DFT results

compound; space group; functional; remark; result
BaSrTiTe4; P21/m; PET-OMat-S (machine-learned potential); -; volume 37.8 Å³/atom
Zn3SeTeS; Cc; DFT (PBEsol); -; "density 5.248 g/cm³; mean distance to the nearest neighbour 2.393 Å; lattice constant a 6.952 Å; lattice constant b 12.07 Å; lattice constant c 6.948 Å; β of the conventional cell 109.2 °"
HgTlF6; P-1; r²SCAN+D3(BJ); without LO-TO splitting; top optical phonon 505 cm-1
NaAuBaTeSe; P2; r2SCAN meta-GGA; -; static permittivity 11.1
Ta2NiAu; P4mm; RPA@r²SCAN; -; energy of formation -0.14 eV/atom
MgHfPdIn; F-43m; DFT (PBEsol); -; "Drude plasma energy (mean over directions) 4.947 eV; resistivity times mean free path, ρλ (mean over directions) 13.66 10⁻¹⁶ Ω m²; Poisson's ratio (Hill average) 0.375"
Mo2WAl; P4/mmm; DFT (PBEsol); -; volume 15.2 Å³/atom
YSAt; P21/m; HSE03; -; mean electron mass 1.13 m_e